DFT results

1. Mn at the Σ3 (112)[1-10] symmetric tilt grain boundary in fcc Rh, substituting for Rh 1.4 Å from the boundary plane, one solute atom per 0.71 nm²: r2SCAN meta-GGA (remark: this method missed its lab check) segregation energy from substitutional solution in bulk rhodium (negative when the solute is bound) -0.01 eV